Calculated properties

Formula; Symmetry; Method; Remark; Static k value; expt.
Ga2Al2P3Cl3; C2; PBEsol; doubtful; 17; -
ZnCdMg2O4; #99; PBEsol; -; 24; -
AlScO3; #161; PBEsol; -; 15; -
rock-salt LiCl; #225; PBEsol; -; 11; static permittivity = 12 (NaCl type, infrared reflectivity oscillator fit)